DFT results

## Ag₃In₈La₃ (Immm)
DFT-r2SCAN results
states at the Fermi level per eV per atom of its element (La 5d): 0.43
states at the Fermi level per eV per atom of its element (La 4f): 0.064
states at the Fermi level per eV per atom of its element (Ag 4d): 0.031
states at the Fermi level per eV per atom of its element (In 5s): 0.026
states at the Fermi level per eV per atom of its element (In 5p): 0.13

## B₆Nb₂Ta₂Ti (Cmmm)
DFT-r2SCAN results
states at the Fermi level per eV per atom of its element (Ti 3d): 0.42
states at the Fermi level per eV per atom of its element (Ta 5d): 0.33
states at the Fermi level per eV per atom of its element (Nb 4d): 0.39
states at the Fermi level per eV per atom of its element (B 2p): 0.047

## Cu₄PtSi (C2/m)
DFT-r2SCAN results
states at the Fermi level per eV per atom of its element (Pt 5d): 0.33
states at the Fermi level per eV per atom of its element (Cu 3d): 0.12
states at the Fermi level per eV per atom of its element (Si 3p): 0.46

## CCo₂SiY (Cmcm)
DFT-r2SCAN results
states at the Fermi level per eV per atom of its element (Y 4d): 0.21
states at the Fermi level per eV per atom of its element (Co 3d): 0.52
states at the Fermi level per eV per atom of its element (Si 3p): 0.13
states at the Fermi level per eV per atom of its element (C 2p): 0.18

## Au₇Ba₂Ga₁₂ (P3̄)
DFT-r2SCAN results
states at the Fermi level per eV per atom of its element (Ba 5d): 0.38
states at the Fermi level per eV per atom of its element (Au 5d): 0.095
states at the Fermi level per eV per atom of its element (Ga 4s): 0.094
states at the Fermi level per eV per atom of its element (Ga 4p): 0.38

## Ir₃Mn (Pmm2)
DFT-r2SCAN results
states at the Fermi level per eV per atom of its element (Mn 3d): 0.38
states at the Fermi level per eV per atom of its element (Ir 5d): 0.72

## Ge₃La₂Rh₄Y (P4̄m2)
DFT-r2SCAN results
states at the Fermi level per eV per atom of its element (La 5d): 0.58
states at the Fermi level per eV per atom of its element (La 4f): 0.074
states at the Fermi level per eV per atom of its element (Y 4d): 0.56
states at the Fermi level per eV per atom of its element (Rh 4d): 0.36
states at the Fermi level per eV per atom of its element (Ge 4s): 0.032
states at the Fermi level per eV per atom of its element (Ge 4p): 0.36

## Ag₃Ba₆Cu (P2₁/m)
DFT-r2SCAN results
states at the Fermi level per eV per atom of its element (Ba 5d): 0.81
states at the Fermi level per eV per atom of its element (Cu 3d): 0.040
states at the Fermi level per eV per atom of its element (Ag 4d): 0.020

## Cu₂Ge₄Pd₂Sr₃ (Immm)
DFT-r2SCAN results
states at the Fermi level per eV per atom of its element (Sr 4d): 0.49
states at the Fermi level per eV per atom of its element (Pd 4d): 0.38
states at the Fermi level per eV per atom of its element (Cu 3d): 0.10
states at the Fermi level per eV per atom of its element (Ge 4s): 0.024
states at the Fermi level per eV per atom of its element (Ge 4p): 0.60

## Sc5GeO5 (C2/m)
DFT-r2SCAN results
states at the Fermi level per eV per atom of its element (Sc 3d): 0.40
states at the Fermi level per eV per atom of its element (Ge 4s): 0.001
states at the Fermi level per eV per atom of its element (Ge 4p): 0.057
states at the Fermi level per eV per atom of its element (O 2p): 0.020

## Ca12Ni6Ga (Im-3)
DFT-r2SCAN results
states at the Fermi level per eV per atom of its element (Ca 3d): 0.31
states at the Fermi level per eV per atom of its element (Ni 3d): 0.28
states at the Fermi level per eV per atom of its element (Ga 4s): 0.012
states at the Fermi level per eV per atom of its element (Ga 4p): 1.07

## Ga₅NiRh₆ (Immm)
DFT-r2SCAN results
states at the Fermi level per eV per atom of its element (Ni 3d): 0.80
states at the Fermi level per eV per atom of its element (Rh 4d): 0.30
states at the Fermi level per eV per atom of its element (Ga 4s): 0.009
states at the Fermi level per eV per atom of its element (Ga 4p): 0.065